{"formula": "TaS2", "sg": "No. 166", "case": "Sc_Ta, 25% Sc-doped", "xc": "LDA (VWN)", "density of states within about 0.4 eV of the Fermi energy [states/eV per atom]": 0.328}
{"formula": "Nb2MnFe2Al", "sg": "No. 63", "xc": "r2SCAN meta-GGA", "K0 [GPa]": 176}
{"formula": "Co3Ga2Al", "sg": "No. 123", "case": "(110) surface, 8.0 Å thick film", "xc": "r2SCAN meta-GGA", "mean nearest-neighbor separation [Å]": 2.413, "distance between the top and bottom atomic planes of the slab [Å]": 6.413, "shortest interatomic distance d_min [Å]": 2.366}
{"formula": "ReOF2", "sg": "No. 12", "case": "2D form, 2-layer", "xc": "r2SCAN meta-GGA", "remark": "doubtful", "WF [eV]": 7.15}